formula & space group & case & functional & remark & result \\
\hline
reactant complex of the gas-phase protolysis Co(acac)2 + H2O2 → Co(acac)(OOH) + Hacac & - & quartet; Hacac: acetylacetone (enol), acac: acetylacetonate & ωB97M-V//ωB97X-D3(BJ) & not checked against measurements & H − H(separated reactants) at 298 K -40.2 kJ/mol \\
Si→Sb substitution at the coincident-site-lattice interface of C54 TiSi$_{2}$(001) and two-layer graphene & - & one solute atom every 0.59 nm², surface cells coinciding 1:4, rotation angle 0.1°, graphene strained -2.8%/-3.4%, a-shortest, c-longest axis setting & rev-vdW-DF2 & not checked against measurements; an idealized interface, with no sites tried inside the graphene & E$_{seg}$ at the most stable segregation site, relative to a substitutional site in bulk TiSi$_{2}$ (negative if bound) -1.34 eV \\
solid Ru(C20H28) (C20H28 has SMILES CC(C)(C)C([c-]1cccc1)C([c-]1cccc1)C(C)(C)C) & - & Pbca molecular crystal, 8 f.u. per primitive cell & PBE0-D4//rev-vdW-DF2 & the same calculation in rev-vdW-DF2 missed its lab check on differences between like compounds & sublimation energy excluding zero-point and thermal contributions 106.8 kJ/mol; estimated sublimation enthalpy ΔH$_{sub}$ at 298 K (static ΔE$_{sub}$ − 2RT) 101.9 kJ/mol; D4 dispersion contribution to the static sublimation energy 119.6 kJ/mol \\
anatase TiO2 & I41/amd & N on O's site, net spin 1 μB at charge +6 and 0 μB at charge +5, in a metastable form at charge +6 & HSE06 & it has rearranged away from the named sites; one charge is never the lowest (negative U); an unsure charge correction; such values missed their lab check & reorganisation energy λ for q = +6, starting at the q = +5 equilibrium geometry 0.95 eV; Huang–Rhys S of the final charge state +6 after a vertical transition at the geometry of charge state +5 20; ħΩ (charge +6, +6/+5 configuration coordinate) 41 meV; ħΩ (charge +5, +6/+5 configuration coordinate) 48 meV \\
amorphous In-Ga-Zn-O (In:Ga:Zn = 1:1:2) & - & O atom (bonded to 1 In, 2 Ga and 1 Zn; 3.92 Å from the defect) at an O vacancy with one H 4.3 Å away (charge -1; as H on metal; the missing O was bonded to 2 In and 2 Zn; the metals nearest to the vacant site are In at 1.7 Å, Zn at 1.9 Å, Zn at 2.0 Å, Zn at 2.6 Å and Zn at 3.3 Å) & LAK on r2SCAN geometries & such values missed their lab check; a learned potential made the glass; it may ionize in a larger cell; metals trap two of the electrons, and in HSE06 such forms are almost never as stable as charge +1; includes a lasting rearrangement of the glass & ¹⁷O C_Q 2.70 MHz \\
aqueous conversion of [Te(HO2)(OH)3] (seesaw, singlet, ligand bound by 1 O, protonated at O) to [TeO(HO2)(OH)] (trigonal pyramidal, singlet, ligand bound by 1 O, protonated at O) & - & balanced by liquid water; ligand, in any protonation state: peroxide & PBE0-D3(BJ)/SMD//B3LYP-D4 with no outer waters & not checked against measurements & standard Gibbs energy difference (products − reactants) at 25 °C 2.8 kJ/mol \\
IrF adsorbed on Ir(111) precovered with 23.3 B per nm² & - & 1.03 nm² cell & r2SCAN+rVV10//rev-vdW-DF2 & the same calculation in rev-vdW-DF2 missed its lab check on clean surfaces; the surface itself rearranges; the search may have missed a lower arrangement of the layer & formation energy with Ir(s), HF(g) and H$_{2}$(g) as reference states -0.59 eV; E$_{ads}$ − E$_{ads}$(clean surface), positive if weaker -1.24 eV \\
MoCl$_{5}$ + Al(C$_{2}$H$_{5}$)$_{3}$ → Mo(C$_{2}$H$_{5}$)Cl$_{4}$ + Al(C$_{2}$H$_{5}$)$_{2}$Cl (gas-phase ligand exchange) & - & - & PBE0-D3(BJ)//ωB97X-D3(BJ) & not checked against measurements & ΔH of reaction at 298 K -113.5 kJ/mol \\